First-principles data

Cu1 Sb2 Sn6 [P-62m, #189], on the lattice of CuIn6Sb2
functional: r²SCAN
mean distance to the nearest neighbour: 2.904 Å
mean distance from the Sn site to its first shell of neighbours: 3.258 Å